Calculated properties

crystal & system & functional & remark & result \\
\hline
gaseous Mn(EtCp) & name: (ethylcyclopentadienyl)manganese & G0W0@ωB97X-D3(BJ)//ωB97X-D3(BJ) & not checked against measurements & IE of occupied level 25, numbered from the top with degenerate levels merged 20.3 eV; IE of occupied level 26, numbered from the top with degenerate levels merged 22.2 eV; IE of occupied level 27, numbered from the top with degenerate levels merged 24.6 eV; IE of occupied level 28, numbered from the top with degenerate levels merged 26.8 eV \\
gaseous Nb(NtBu)(NEt2)2 & name: (tert-butylimido)bis(diethylamido)niobium & G0W0@ωB97X-D3(BJ)//ωB97X-D3(BJ) & not checked against measurements & IE of occupied level 25, numbered from the top with degenerate levels merged 20.6 eV; IE of occupied level 26, numbered from the top with degenerate levels merged 21.9 eV; IE of occupied level 27, numbered from the top with degenerate levels merged 22.0 eV; IE of occupied level 28, numbered from the top with degenerate levels merged 22.7 eV; IE of occupied level 29, numbered from the top with degenerate levels merged 24.2 eV; IE of occupied level 30, numbered from the top with degenerate levels merged 25.9 eV \\